First-principles data

crystal	case	theory	remark	activation energy from the adsorbed state [eV]	energy of the transition state above the separated reactants [eV]	reverse activation barrier measured from the adsorbed final state [eV]	overall activation energy, largest rise from any state to a later one, with desorption included [eV]
alpha-cristobalite SiO2 (101) surface, single silanol coverage 4.9 /nm²	reaction O-Cu(acac)* + H2O → O-Cu(OH)* + Hacac (co-reactant's ligand exchange; following O-H* + Cu(acac)2 → O-Cu(acac)* + Hacac; the grafted Cu is bonded to one O of the surface), 1.63 nm² simulation cell	r²SCAN+rVV10	this method missed its lab check on barriers; a higher saddle may lie on the way; the saddle may be that of another motion	1.26	0.28	0.09	1.99